First-principles data

compound	theory	remark	result
the reaction CO2* → CO* + O* on Ru(10-11)	harmonic transition-state theory on optB88-vdW//rev-vdW-DF2	the same calculation in rev-vdW-DF2 missed its lab check on barriers	log₁₀ of the forward rate constant kf (s⁻¹) at 200 °C 11.8; log₁₀ of the forward rate constant kf (s⁻¹) at 300 °C 12.1; log₁₀ of the forward rate constant kf (s⁻¹) at 400 °C 12.4; log₁₀(k_−1/s⁻¹), reverse step, per site with θ = 1 for each reacting adsorbate, T = 300 °C 0.1; log10 of the reactive sticking coefficient at 300 °C 0.0
*CHCHCO → *CHCHC + *O over Rh(211)	harmonic transition-state theory on optB88-vdW//rev-vdW-DF2	the same calculation in rev-vdW-DF2 missed its lab check on barriers	log₁₀ of the forward rate constant kf (s⁻¹) at 200 °C 3.0; log₁₀ of the forward rate constant kf (s⁻¹) at 300 °C 4.7; log₁₀ of the forward rate constant kf (s⁻¹) at 400 °C 5.9; log₁₀(k_−1/s⁻¹), reverse step, per site with θ = 1 for each reacting adsorbate, T = 300 °C 0.7
the reaction Mo(C6H6)* → Mo* + C6H6* on Mo(110)	harmonic transition-state theory on rev-vdW-DF2	this method missed its lab check on barriers	log₁₀ of the forward rate constant kf (s⁻¹) at 200 °C 8.6; log₁₀ of the forward rate constant kf (s⁻¹) at 300 °C 9.4; log₁₀ of the forward rate constant kf (s⁻¹) at 400 °C 10.0; log₁₀(k_−1/s⁻¹), reverse step, per site with θ = 1 for each reacting adsorbate, T = 300 °C 9.3